KNpO2(CO3) (P63/mmc) by r2SCAN meta-GGA → minimum carbon–oxygen bond distance d_min 1.28 angstrom, minimum neptunium–oxygen bond distance d_min 1.82 angstrom, minimum potassium–oxygen bond distance d_min 3.01 angstrom
Na4Np3TaN8 (R-3m, #166) by r2SCAN meta-GGA → minimum tantalum–nitrogen bond distance d_min 2.15 angstrom, minimum neptunium–nitrogen bond distance d_min 2.22 angstrom, minimum sodium–nitrogen bond distance d_min 2.60 angstrom